Calculations on Mg2AlCr3O8 (space group R-3m) with r²SCAN+U yield a max. atomic moment of 2.44 Bohr magnetons, a saturation magnetization of 0.00 T and an energy of the lowest non-ferromagnetic order relative to the ferromagnetic state of -20 meV per magnetic atom.
With r²SCAN+rVV10, we obtain for Tl$_3$SF (space group Pnma) a D$_{calc}$ of 8.44 g cm⁻³, an energy above the convex hull of competing phases of 61 meV per atom and an E$_{coh}$ of 3.15 eV atom⁻¹.
With r2SCAN, we obtain for AuCsTe (space group Cmcm) a D$_{calc}$ of 5.85 g cm⁻³ and an E$_{coh}$ of 2.93 eV atom⁻¹.
Calculations on CaF$_2$ (space group I4$_1$/amd) with PBE yield a D$_{calc}$ of 2.33 g cm⁻³ and an E$_{coh}$ of 5.28 eV atom⁻¹. As measured, CaF2 (Fm-3m) has a cohesive energy of 370 kcal/mol (total bonding energy per mole of formula units). As measured, CaF2 (fluorite, Fm-3m) has a density of 3.2 g/cm³.
Calculations on B$_2$SeS (space group P2/m) with r²SCAN+rVV10 yield a formation energy per atom of -0.34 eV atom⁻¹.
Calculations on BeTiC (space group P$\bar{6}$m2) with r2SCAN yield a formation energy per atom of -0.68 eV atom⁻¹.
With r²SCAN+rVV10, we obtain for HgAu2SnTe4 (space group Pc) a formation energy per atom of -0.06 eV atom⁻¹.
Calculations on Fe$_2$BaSi$_2$O$_8$ (space group P31m) with r²SCAN+U yield a formation energy per atom of -2.57 eV atom⁻¹.